Simulation summary

With r²SCAN, we obtain for BaNi2Bi2 (I4/mmm) a real part of the dielectric function at 633 nm of -0.91 and an imaginary part of the dielectric function at 633 nm of 11.

With r²SCAN, we obtain for Y5MgRh6 (Immm) a C44 of 42.7 GPa, a C55 of 49.3 GPa and a C66 of 41.3 GPa.